First-principles data

According to PBEsol, Hg3PbTeSe3 in Cm has a formation energy of -0.20 eV/atom.
According to MACE-MPA-0 (machine-learned potential), ScInB2N4 in P3m1 has a formation energy of -0.38 eV/atom.
At the rev-vdW-DF2 level, PtSnVS6 in Cm shows a formation energy of -0.60 eV/atom.
According to HSE06, AgCaO2 in P4/mmm (remark: doubtful: it includes the strain energy of another functional's geometry) has a formation energy of -1.43 eV/atom.
At the PET-MAD-S 1.6 (machine-learned potential) level, Sn4PbS5 in R-3m shows a formation energy of -0.48 eV/atom.
According to HSE06, Al4AuNiSr2 in Amm2 (remark: doubtful: it includes the strain energy of another functional's geometry) has a formation energy of -0.49 eV/atom.
According to PBEsol, Zn2IrSc3 in P4/mmm has a formation energy of -0.60 eV/atom.
According to LDA, Hf2V2S5Se3 in Pm (remark: doubtful: it includes the strain energy of another functional's geometry) has a formation energy of -1.23 eV/atom.
According to MS-B86bl, Ag4Au3 in I4/mmm (remark: doubtful: it includes the strain energy of another functional's geometry) has a formation energy of -0.01 eV/atom.
At the MACE-MPA-0 (machine-learned potential) level, Bi3Co2MnS6 in C2/m shows a formation energy of -0.32 eV/atom.
According to mBEEF, PbAl5Ru6 in Cmmm (remark: doubtful: it includes the strain energy of another functional's geometry) has a formation energy of -0.55 eV/atom.
At the SCAN level, AlGaAsSb in Pmc21 (remark: doubtful: it includes the strain energy of another functional's geometry) shows a formation energy of -0.29 eV/atom.
At the PBEsol level, Cr2NiZn in P4/mmm shows a formation energy of 0.08 eV/atom.
According to HSE06, Ga4AsSb3 in I-42m has a formation energy of -0.29 eV/atom.
According to r2SCAN, MgLa3Mn in Pm-3m has a formation energy of 0.19 eV/atom.
At the RPA@PBEsol level, Mn2CoGe in P4/mmm (remark: doubtful: it includes the strain energy of another functional's geometry) shows a formation energy of -0.12 eV/atom.